First-principles data

crystal & system & theory & remark & result \\
\hline
interstitial H in amorphous Sn-Zn oxide (Sn:Zn = 1:1) & 155-atom sample no. 1, Fermi level at the conduction band minimum, against ½H2 & HSE06 (relaxed in HSE06) & a learned potential made the glass; the activation energy is too high, to judge by measurements on In-Ga-Zn oxides & lowest formation energy plus long-range migration barrier (charge +1) 0.19 eV \\
amorphous phase of Hf2Si2O5N2 & reaction Si-O + H2 → Si-H + H-O of one molecule with one Si-O bond, single typical site: bond length 1.63 Å, Si under attack with 1 O and 3 N neighbors, departing O with 2 Si neighbors and a bond angle of 132° & PBE0-D3(BJ) on r²SCAN+rVV10 geometries & a learned potential made the glass; the highest of 2 saddles; the attacked bond doesn't fully break; a higher saddle may lie on the way; the search may have missed a lower form & calculated gap of the cell at Γ (at the transition state) 4.73 eV \\
polar orthorhombic Hf0.5Zr0.5O2 (space group 29) with cation-site Sr at 6.25% and compensating O vacancies on 3.12% of the O sublattice & polar-phase (111) in-plane lattice, ε∥ = 0%, this phase in its lowest-energy epitaxial orientation, single quasirandom Hf15Zr15Sr2O62 supercell & r2SCAN & not checked against measurements & shortest edge of the pseudocubic cell 5.060 Å; middle edge of the pseudocubic cell 5.130 Å; longest edge of the pseudocubic cell 5.287 Å \\
interstitial Zn near a-SiO2 on a-InGaZnO4, model 2 & 0.7 Å into the amorphous SiO2 from interface 1, bonded to 4 O at charge +2, bonded to 4 O at charge 0, Fermi level at the VBM of amorphous InGaZnO4, against hcp Zn & HISS & one site in one model; includes a wider rearrangement of the stack; not converged with the cell's size; a hybrid's energy for a metal is a doubtful reference; not checked against measurements & formation energy (charge +2) -6.07 eV \\
the reaction Ir(EtCp)(chd)* → Ir(cyclo[CH2CHCHCHCHCH])(EtCp)* + H* on Ir(111) precovered with 5.6 CO per nm² & 1.61 nm² cell, chd: 1,3-cyclohexadiene & RPBE//rev-vdW-DF2 & any barrier to entering the layer is left out & energy of the transition state relative to the gas-phase reactant 1.58 eV \\
single F atom inserted into amorphous Mo2C & single-cell value, strongest binding site, Mo neighbor distances 2.12/2.13/2.17/2.30 Å, w/o ZPE & RPBE on rescaled r²SCAN geometries & not checked against measurements; a site's energy may be too low, if the glass itself settled; a most stable site has a host atom moved to another place, and a lower one may have been missed; a learned potential made the glass & solution energy at the most stable site (per atom, from F2 gas) -0.91 eV \\
polar orthorhombic (Pca21) HfO2 with Y on 3.12% of the cation sites and H on 1.56% of the anion sites & stress-free, one quasi-random Hf31YO63H cell, single domain, axis 1 the long one and 3 along the polarization as counted from fluorite & r²SCAN+rVV10 & - & clamped-ion piezoelectric constant e33 0.60 C/m²; internal-strain part of the piezoelectric constant e33 -1.98 C/m²; clamped-ion elastic constant C33 448 GPa \\
organosilicate glass (SiCOH) in porous form (methyl:Si = 2:3, cell formula Si27C18O45H54) & reaction Si-CH3 + HBr → Si-Br + CH4 of one molecule with one Si-CH3 bond, attack at the Si of one SiO3C1 unit, 1.84 Å bond taken as typical, leaving C attached to 3 H and 1 Si at 110°, 111° and 112° to this bond & rev-vdW-DF2 on r²SCAN+rVV10 geometries & not checked against measurements; the glass is a bond-switching model & energy of the molecule beside the bond before it reacts (relative to the free gas and the empty glass) -0.39 eV \\